We ran OFR2 on V2Pd3 (I4/mmm) (remark: doubtful: it includes the strain energy of another functional's geometry) and found that its E_form is -0.23 eV atom⁻¹. We ran GGA-PBEsol on CoCu6 (Fmmm) and found that its E_form is 0.09 eV atom⁻¹. When CaCdMn₈As₄ (P2/m) is calculated with r²SCAN (remark: doubtful: the cells may be in different spin or electronic states, so their differences needn't come from the stated change), the E_form is -0.23 eV atom⁻¹. We ran GGA-PBEsol on BeHg3Se2Te2 (Pmm2) and found that its E_form is -0.23 eV atom⁻¹. When Cr₆C₅ (C2/m) is calculated with r²SCAN, the E_form is 0.07 eV atom⁻¹. When Ca4N2HBr (R-3m) is calculated with GGA-PBEsol, the E_form is -1.22 eV atom⁻¹. When monoclinic La₂Ti₂O₇ is calculated with HSE (remark: doubtful: it includes the strain energy of another functional's geometry), the E_form is -3.50 eV atom⁻¹. We ran SOGGA on Au2InBi3 (Amm2) (remark: doubtful: it includes the strain energy of another functional's geometry) and found that its E_form is 0.04 eV atom⁻¹. We ran PET-OMat-S (machine-learned potential) on MgTi₂C (R-3m) and found that its E_form is -0.51 eV atom⁻¹. We ran PET-MAD-S 1.6 (machine-learned potential) on In₆S₂Te₇ (C2/m) and found that its E_form is -0.46 eV atom⁻¹. When Cu₃AuSn₆ (R-3m) is calculated with HSE, the E_form is 0.00 eV atom⁻¹. We ran GGA-PBEsol on Mn2CoNi9 (P4/mmm) and found that its E_form is -0.05 eV atom⁻¹. When TaVNi₄ (Pmmn) is calculated with HSE (remark: doubtful: it includes the strain energy of another functional's geometry), the E_form is -0.22 eV atom⁻¹. When stannite Cu₂CdSnS₄ (I-42m) is calculated with SevenNet-0 (machine-learned potential), the E_form is -0.42 eV atom⁻¹. When BaSrSn₂Se₄ (P2/m) is calculated with HSE (remark: doubtful: it includes the strain energy of another functional's geometry), the E_form is -1.28 eV atom⁻¹. When ScPd₆Te (P4/mmm) is calculated with GGA-PBEsol, the E_form is -0.55 eV atom⁻¹. We ran GGA-PBEsol on YSe (F-43m) and found that its E_form is -1.37 eV atom⁻¹. We ran SOGGA on Ba₂SrP₂O₈ (R-3m) (remark: doubtful: it includes the strain energy of another functional's geometry) and found that its E_form is -2.96 eV atom⁻¹. We ran AM05 on Sr₄N₂FBr (R-3m) (remark: doubtful: it includes the strain energy of another functional's geometry) and found that its E_form is -1.86 eV atom⁻¹. We ran GGA-PBEsol on NiAg2CuAl4 (P3m1) and found that its E_form is -0.22 eV atom⁻¹. We ran SOGGA11 on InGa2AlP4 (P-42m) and found that its E_form is -0.41 eV atom⁻¹. We ran optB88-vdW on CoTi₂Se₄ (C2/m) (remark: doubtful: it includes the strain energy of another functional's geometry) and found that its E_form is -0.93 eV atom⁻¹. We ran r2SCAN+rVV10 on SiC (Imm2) and found that its E_form is 0.78 eV atom⁻¹. Experimentally, SiC (phase not stated) has a formation enthalpy of -65.3 kJ/mol (298 K, marked uncertain). When Co₂As (I4/mmm) is calculated with r2SCAN-L, the E_form is -0.06 eV atom⁻¹. As measured, Co2As (phase not stated) has a formation enthalpy of -13.5 kcal/mol (298 K). We ran GGA-PBEsol on La₅TiSe₄ (I4/m) and found that its E_form is -1.36 eV atom⁻¹. We ran optB88-vdW on TaTiN (P4/nmm) (remark: doubtful: it includes the strain energy of another functional's geometry) and found that its E_form is -1.06 eV atom⁻¹. When Hf4Co2NiPt (Pmm2) is calculated with PET-OMat-S (machine-learned potential), the E_form is -0.61 eV atom⁻¹. When ZrNiGe (P4/nmm) is calculated with GGA-PBEsol, the E_form is -0.83 eV atom⁻¹. When Na2CdSiS4 (I-42m) is calculated with DFT-LDA (remark: doubtful: it includes the strain energy of another functional's geometry), the E_form is -0.94 eV atom⁻¹. When Sr₂Co₃Ag₄ (Fmmm) is calculated with HSE (remark: not the ground state; doubtful), the E_form is -0.07 eV atom⁻¹. When TaNbPt₈ (Cmmm) is calculated with PET-OMAD-S (machine-learned potential), the E_form is -0.34 eV atom⁻¹. We ran r²SCAN on Ga₅Al₃N₈ (Amm2) and found that its E_form is -1.04 eV atom⁻¹.